{"formula": "LaFeGeSi", "sg": "Cmcm", "xc": "r²SCAN", "mass density [g/cm3]": 6.30, "decomposition energy ΔE_d (compound minus competing phases) [meV/atom]": 81, "cohesive energy [eV per atom]": 4.83, "DOS(E_F) [per eV per atom]": 0.32}
{"formula": "Sr2LaTaO6", "sg": "P21", "xc": "SCAN", "total magnetic moment per atom [μB per atom]": 0.00}
{"formula": "SrNbVO6", "sg": "P21/c", "xc": "r²SCAN", "formation energy per atom [eV per atom]": -2.93}
{"formula": "Cu3MnInSnO6", "sg": "C2", "xc": "r2SCAN+U", "incompressibility [GPa]": 134}
{"formula": "Ni12Al11Si", "sg": "P4/mmm", "case": "(110) surface, no spin", "xc": "r²SCAN", "E_surf [J/m²]": 1.70}
{"formula": "SrNi2O4", "sg": "P21/m", "xc": "r2SCAN+U", "incompressibility [GPa]": 130}
{"formula": "Mg2Sc2O5", "sg": "Cmcm", "xc": "r2SCAN+rVV10", "formation energy per atom [eV per atom]": -3.45}
{"formula": "PbIn2S4", "sg": "Pnma", "xc": "HSE06", "theoretical energy gap [eV]": 2.14}
{"formula": "Y2Ni2O5", "sg": "Pnma", "xc": "r2SCAN+U", "mass density [g/cm3]": 6.12, "decomposition energy ΔE_d (compound minus competing phases) [meV/atom]": 108}
{"formula": "Si3As2Se3", "sg": "P2/c", "xc": "r2SCAN+rVV10", "mass density [g/cm3]": 3.95, "decomposition energy ΔE_d (compound minus competing phases) [meV/atom]": 65, "cohesive energy [eV per atom]": 3.85}
{"formula": "xenon dibromide (XeBr2)", "sg": "I4/mmm", "xc": "r2SCAN+rVV10", "total magnetic moment per atom [μB per atom]": 0.00}
{"formula": "(001)-oriented Mn4Cu2AlGe surface", "sg": "I4mm", "xc": "r²SCAN", "E_surf [J/m²]": 1.36}
{"formula": "Cu4ZnS3", "sg": "C2", "xc": "r²SCAN", "formation energy per atom [eV per atom]": -0.35}
{"formula": "GeSi2O2", "sg": "P2221", "xc": "r²SCAN", "formation energy per atom [eV per atom]": -1.75}
{"formula": "CSb7", "sg": "P321", "xc": "r2SCAN+rVV10", "total magnetic moment per atom [μB per atom]": 0.00}
{"formula": "AlNb3O6", "sg": "P6322", "xc": "r²SCAN", "total magnetic moment per atom [μB per atom]": 0.00}
{"formula": "Co3Cu3H2", "sg": "P-3m1", "xc": "r²SCAN", "maximum atomic magnetic moment μ_max [Bohr magnetons]": 1.73, "volume magnetization μ_0M [T]": 0.00, "magnitude of the spin polarisation P at the Fermi energy [%]": 0.00, "min(E_non-FM) − E_FM [meV per magnetic atom]": -21}
{"formula": "(AsF3)(BF3)", "sg": "P21", "xc": "r2SCAN+rVV10", "average volume per atom [Å³/atom]": 15.5}
{"formula": "BaFe6O10", "sg": "F23", "xc": "r2SCAN+U", "stabilization energy of the most stable spin configuration found, collinear or not, relative to the trial's own configuration [meV per magnetic atom]": 11.6, "energy gain of noncollinear order at fixed geometry [meV per magnetic atom]": 15.6, "∠(S_i, S_j) for the closest spins that are neither parallel nor antiparallel [deg]": 132, "noncollinear stabilization energy relative to the most stable collinear configuration [meV per magnetic atom]": 11.6, "stabilisation energy of non-coplanar magnetic order with respect to the lowest-energy planar or collinear order [meV per magnetic atom]": 3.9, "energy gain of the most stable spin configuration, collinear or otherwise, over ferromagnetic alignment [meV per magnetic atom]": 275}
{"formula": "RuV2O5", "sg": "C2/c", "xc": "r2SCAN+U", "average volume per atom [Å³/atom]": 10.4}
{"formula": "hexagonal Ge2Sb2Te5", "sg": "P-3m1", "case": "start: HSE06", "xc": "G₀W₀@HSE06 with spin-orbit coupling", "energy margin of the class assignment at the G0W0 level [eV]": 0.65, "signed inversion gap at the G0W0 level (negative when bands are inverted) [eV]": -0.65}
{"formula": "MgGaCl3", "sg": "R-3c", "xc": "HSE06", "theoretical smallest direct gap [eV]": 4.91, "theoretical band gap with SOC [eV]": 4.85}
{"formula": "Cu7MgRh6O14", "sg": "R-3", "xc": "r²SCAN", "total magnetic moment per atom [μB per atom]": 0.00}
{"formula": "GdRuO3 perovskite", "xc": "r²SCAN", "mass density [g/cm3]": 8.69, "decomposition energy ΔE_d (compound minus competing phases) [meV/atom]": 65, "cohesive energy [eV per atom]": 6.15}
{"formula": "(10-1)-oriented Mn2MoF7 surface", "sg": "P21", "xc": "r2SCAN+U", "E_surf [J/m²]": 0.49}
{"formula": "SrCrCoPdP3", "sg": "Pc", "xc": "r²SCAN", "formation energy per atom [eV per atom]": -0.70}
{"formula": "MoIr", "sg": "P4/mmm", "case": "no spin", "xc": "r²SCAN", "formation energy per atom [eV per atom]": -0.32}
{"formula": "LuScMn2Si2", "sg": "P21/c", "xc": "r²SCAN", "total magnetic moment per atom [μB per atom]": 0.00}
{"formula": "InTiO", "sg": "Pmmn", "xc": "r²SCAN", "average volume per atom [Å³/atom]": 17.2}
{"formula": "Fe7Mo3O18", "sg": "P42/mcm", "xc": "r2SCAN+U", "remark": "the magnetic order is undecided", "total magnetic moment per atom [μB per atom]": 0.14}
{"formula": "Ga2WN4", "sg": "Pmn21", "xc": "r²SCAN", "mass density [g/cm3]": 6.60, "decomposition energy ΔE_d (compound minus competing phases) [meV/atom]": 194, "cohesive energy [eV per atom]": 5.07}
{"formula": "MgMn2MoO6", "sg": "R3", "xc": "r2SCAN+U", "mass density [g/cm3]": 4.92, "decomposition energy ΔE_d (compound minus competing phases) [meV/atom]": 53}